formula	case	functional	remark	Voronoi spin population of the atom [electrons]	PAW-sphere s spin population of the atom [electrons]	l = 1 component of the spin population in the atom's PAW sphere [electrons]	d-projected spin magnetization within the atom's PAW sphere [electrons]
monoclinic hafnium oxide	Zr_Hf-Cu_i pair, charge 0, spin 1/2, about C1 symmetry, nucleus: Hf with 7 O at 2.04 to 2.28 Å, 3.45 Å from the atom with the most spin	hybrid DFT (HSE06)	this charge is never the stable one	0.017	0.001	0.001	0.016